First-principles data

- Ba2 Bi2 S1 Sr2 [I4/mmm]: PET-OMat-S (machine-learned potential) enthalpy of formation -1.25 eV/atom
- In8P5As3 [Cm], Ga substituting for In (site 4 of 6), 12.5% Ga: r²SCAN theoretical widest band gap in the vicinity of the Fermi level 0.699 eV, theoretical energy of the lowest unoccupied state relative to the highest occupied state 0.699 eV
- Li5 Nb1 O5 [C2/c], neutral Nb-on-Li antisite defect (NbLi) (site 1 of 3), 44-site supercell, all Δμ = 0 relative to the elemental phases: MS1 (remark: doubtful: it includes the strain energy of another functional's geometry) formation energy 3.84 eV
- Ta2W2S7Te [P3m1], Al substituting for W (next to 3 S and 3 Te), 1 in 8: HSE06+D3(BJ) (remark: doubtful: it includes the strain energy of another functional's geometry) ΔE_sub 2.09 eV